Computed values

Formula & Symmetry & Case & Theory & Remark & Result \\
\hline
a-HfO$_2$ with an OH site density of 6.7 sites/nm² & - & reaction O-H* + MoCl5 → O-MoCl4* + HCl, 1.19 nm² cell & rev-vdW-DF2//r2SCAN+rVV10 & not checked against measurements; one patch of a glass that a learned potential made & ΔE, separated reactants → separated products, annealed surface -1.84 eV \\
ordered Ga$_{0.125}$Al$_{0.875}$N & #8 & W substitutional on Ga (W$_{\mathrm{Ga}}$), an ordered alloy & r²SCAN & - & Bader charge of the W atom in charge state +3 2.56 e; Bader charge of the W atom in charge state +2 2.26 e; Bader charge of the W atom in charge state +1 1.94 e; Bader charge of the W atom in charge state -1 1.04 e; Bader charge of the W atom in charge state -2 0.65 e \\
TiSi$_2$ & #70 & off-center N_Ti, with a the shortest axis and c the longest & GGA-PBEsol & not checked against measurements & defect formation energy relative to the lowest-energy N site at the Ti-rich limit where a native defect becomes spontaneous 3.59 eV; defect formation energy relative to the lowest-energy N site at the Si-rich limit where a native defect becomes spontaneous 0.07 eV; relative formation energy of N (most stable site = 0) at chemical potentials midway between the two limits 1.83 eV \\
L21 ScNi$_2$Ga & - & r2SCAN structure & r2SCAN + spin-orbit coupling + Boltzmann transport with a constant relaxation time & the same calculation in r2SCAN missed its lab check on Hall coefficients for a constant mean free path & ordinary R$_H$ (295 K, B → 0) 0.853 ×10⁻¹⁰ m³/C \\